| formula | space group | system | method | result |
|---|---|---|---|---|
| cubic CsRbHgTe | F-43m | neutral cesium antisite on the rubidium site (Cs_Rb), cell size N_atoms = 32 | HSE06 hybrid DFT | mean outward displacement of first-shell atoms from the defect site 0.062 Å; largest displacement of a host atom 0.070 Å |
| SrRu4Sb12 | Im-3 | In substituting for Sb, 1 in 24 | HSE06 hybrid DFT | N(E) within ~0.4 eV of EF 0.267 states/eV per atom |